perturbation theory (r²SCAN) predicts that BaLaThCu3Bi4 (Cc, #9) (temperature: 300, bands: hse06, carriers: holes, doping: 19) has a high-frequency dielectric constant ε_∞ used in the AMSET calculation of 25.9.
perturbation theory (r²SCAN) gives KSnSb (R-3m, #166) (temperature: 300, bands: hse06, carriers: electrons, doping: 19) a high-frequency dielectric constant ε_∞ used in the AMSET calculation of 9.8.
perturbation theory (r²SCAN) predicts that zincblende AlSb (temperature: 600, bands: hse06, carriers: electrons, doping: 19) has a high-frequency dielectric constant ε_∞ used in the AMSET calculation of 10.2.
perturbation theory (r²SCAN) predicts that IrZnIn2 (P42/mnm, #136) (temperature: 600, bands: hse06, carriers: holes, doping: 19) has a high-frequency dielectric constant ε_∞ used in the AMSET calculation of 19.2.
perturbation theory (r²SCAN) predicts that Cu4MgNb2Te8 (C2) (temperature: 600, bands: hse06, carriers: holes, doping: 19) has a high-frequency dielectric constant ε_∞ used in the AMSET calculation of 7.7.
perturbation theory (r²SCAN) predicts that In4Te2S (Pnnm, #58) (temperature: 300, bands: hse06, carriers: electrons, doping: 19) has a high-frequency dielectric constant ε_∞ used in the AMSET calculation of 15.0.
perturbation theory (r²SCAN) gives Cu3TaTe4 (P-43m) (temperature: 900, bands: hse06, carriers: electrons, doping: 19) a high-frequency dielectric constant ε_∞ used in the AMSET calculation of 8.9.
perturbation theory (r²SCAN) gives Mg3V2O8 (R-3m, #166) a high-frequency dielectric constant ε_∞ used in the AMSET calculation of 3.5.
perturbation theory (r²SCAN) gives InRh3S6 (I41/amd) (temperature: 900, bands: hse06, carriers: holes, doping: 19) a high-frequency dielectric constant ε_∞ used in the AMSET calculation of 12.6.
perturbation theory (r²SCAN) predicts that LaCo4Sn3Sb9 (P1) has a high-frequency dielectric constant ε_∞ used in the AMSET calculation of 35.3.
perturbation theory (r²SCAN) gives AlSiP3 (Pnma, #62) (temperature: 600, bands: hse06, carriers: electrons, doping: 19) a high-frequency dielectric constant ε_∞ used in the AMSET calculation of 12.0.
perturbation theory (r²SCAN) predicts that HgZnSe2 (Pna21, #33) (temperature: 900, bands: hse06, carriers: electrons, doping: 19) has a high-frequency dielectric constant ε_∞ used in the AMSET calculation of 8.6.
perturbation theory (r²SCAN) gives SrPb4Se5 (I4/mmm, #139) (temperature: 600, bands: hse06, carriers: electrons, doping: 19) a high-frequency dielectric constant ε_∞ used in the AMSET calculation of 13.7.
perturbation theory (r²SCAN) predicts that Ge2As2Se (Cmc21, #36) (temperature: 600, bands: hse06, carriers: electrons, doping: 19) has a high-frequency dielectric constant ε_∞ used in the AMSET calculation of 12.1.
perturbation theory (r²SCAN) gives Au2InGaTe4 (I222, #23) (temperature: 600, bands: hse06, carriers: electrons, doping: 19) a high-frequency dielectric constant ε_∞ used in the AMSET calculation of 8.9.
perturbation theory (r²SCAN) gives Ba2YAg5S6 (C2/m, #12) a high-frequency dielectric constant ε_∞ used in the AMSET calculation of 6.4.
perturbation theory (r²SCAN) gives Au2SbAsTe2 (P21, #4) a high-frequency dielectric constant ε_∞ used in the AMSET calculation of 20.2.
perturbation theory (r²SCAN) gives Ge4Se3S (R3m) (temperature: 600, bands: hse06, carriers: holes, doping: 19) a high-frequency dielectric constant ε_∞ used in the AMSET calculation of 15.4.
perturbation theory (r²SCAN) predicts that PaCoSn (F-43m, #216) (temperature: 900, bands: hse06, carriers: holes, doping: 19) has a high-frequency dielectric constant ε_∞ used in the AMSET calculation of 28.7.
perturbation theory (r²SCAN) predicts that CaAl2Si2-type BaMg2As2 (P-3m1, #164) (temperature: 300, bands: hse06, carriers: holes, doping: 19) has a high-frequency dielectric constant ε_∞ used in the AMSET calculation of 7.8.
perturbation theory (r²SCAN) gives Cu2BeSiSe4 (I-42m) a high-frequency dielectric constant ε_∞ used in the AMSET calculation of 7.9.
perturbation theory (r²SCAN) predicts that half-Heusler TaFeSb (F-43m) (temperature: 900, bands: hse06, carriers: holes, doping: 19) has a high-frequency dielectric constant ε_∞ used in the AMSET calculation of 19.4.
perturbation theory (r²SCAN) gives GeI2 (P63/mmc) (temperature: 600, bands: hse06, carriers: electrons, doping: 19) a high-frequency dielectric constant ε_∞ used in the AMSET calculation of 6.8.
perturbation theory (r²SCAN) predicts that In2SiTe (I-42d) (temperature: 600, bands: hse06, carriers: holes, doping: 19) has a high-frequency dielectric constant ε_∞ used in the AMSET calculation of 12.0.
perturbation theory (r²SCAN) predicts that Sn3Te2Se (Pnma, #62) (temperature: 900, bands: hse06, carriers: electrons, doping: 19) has a high-frequency dielectric constant ε_∞ used in the AMSET calculation of 18.8.
perturbation theory (r²SCAN) predicts that Ba3GaN3 (P21/c, #14) (temperature: 900, bands: hse06, carriers: electrons, doping: 19) has a high-frequency dielectric constant ε_∞ used in the AMSET calculation of 7.3.
perturbation theory (r²SCAN) gives SrNiC2 (P41) (temperature: 600, bands: hse06, carriers: electrons, doping: 19) a high-frequency dielectric constant ε_∞ used in the AMSET calculation of 10.6.
perturbation theory (r²SCAN) gives Ga2Te5 (Cmc21) (temperature: 600, bands: hse06, carriers: holes, doping: 19) a high-frequency dielectric constant ε_∞ used in the AMSET calculation of 13.0.
perturbation theory (r²SCAN) gives NbSe2I2 (C2/m, #12) (temperature: 600, bands: hse06, carriers: electrons, doping: 19) a high-frequency dielectric constant ε_∞ used in the AMSET calculation of 6.8.
perturbation theory (r²SCAN) gives LiTlPbO4 (Imma) a high-frequency dielectric constant ε_∞ used in the AMSET calculation of 4.4.
perturbation theory (r²SCAN) predicts that Hg2BeTe3 (Cc, #9) (temperature: 900, bands: hse06, carriers: electrons, doping: 19) has a high-frequency dielectric constant ε_∞ used in the AMSET calculation of 10.8.
perturbation theory (r²SCAN) gives Ga4Sb3As (I-42m, #121) a high-frequency dielectric constant ε_∞ used in the AMSET calculation of 14.5.